{"formula": "AgCrO3F", "sg": "C2/m", "xc": "PBEsol+DMFT", "maximum long-time d-shell magnetic moment in the paramagnetic phase [μ_B]": 0.000, "largest unscreened (instantaneous) d-shell local moment [μ_B]": 1.694}
{"formula": "SrMgPt₂Zn (1 0 0) surface", "sg": "I4̄m2", "case": "8.3 Å slab", "xc": "r2SCAN+SOC", "calculated electronic band gap [eV]": 0.0}
{"formula": "dihafnium sulfide", "sg": "P6₃/mmc", "case": "F_S, on 1 of 8 sublattice sites", "xc": "r2SCAN+SOC", "DOS near E_F (about ±0.4 eV) [states/eV per atom]": 0.525}
{"formula": "HgMnO₃", "sg": "R3̄", "case": "V_O⁰, 40-atom host supercell, chemical potentials taken from the elemental phases", "xc": "DFT-r2SCAN", "formation energy [eV]": 2.1}
{"formula": "CaLa2CoO6", "sg": "R-3", "case": "neutral Ca-on-La antisite, 30-atom cell", "xc": "r2SCAN+rVV10", "remark": "doubtful: the run may have ended in a false, metastable or unconverged electronic or spin state", "DOS near E_F (about ±0.4 eV) [states/eV per atom]": 0.314, "spin polarisation near the Fermi level [%]": -99.22, "max. atomic spin moment m_s [μ_B]": 1.241}
{"formula": "CaPd₂Sn (1 0 0) surface", "sg": "Pmmn", "case": "11.4 Å slab", "xc": "DFT-HSE06", "work function Φ [eV]": 3.6}
{"formula": "Hf₂TaTiV₄Ge₄", "sg": "Amm2", "xc": "BEEF-vdW", "remark": "doubtful: it includes the strain energy of another functional's geometry", "enthalpy of formation [eV per atom]": -0.5}
{"formula": "PtPd₅ (112̄0) surface", "sg": "P6̄m2", "case": "8.2 Å slab", "xc": "TM", "work function Φ [eV]": 4.9}
{"formula": "AgIn", "sg": "P6/mmm", "xc": "r2SCAN+SOC", "remark": "doubtful: it includes the strain energy of another functional's geometry", "enthalpy of formation [eV per atom]": 0.0}
{"formula": "AgCu (1 1 0) surface", "sg": "P4/mmm", "case": "4.1 Å slab", "xc": "r2SCAN+D4", "surface energy σ [J m⁻²]": 1.5}
{"formula": "delafossite LaCuO₂", "case": "Eu_La, on 1 of 8 sublattice sites", "xc": "DFT-HSE06", "remark": "doubtful", "calculated widest DOS gap near the Fermi level E_F [eV]": 2.392}
{"formula": "stannite Cu2ZnGeS4", "sg": "I-42m", "case": "Pt substituting for Zn, 1 in 4", "xc": "PET-OMAD-S+D3(BJ) (machine-learned potential)", "substitution energy E_sub [eV]": 2.1}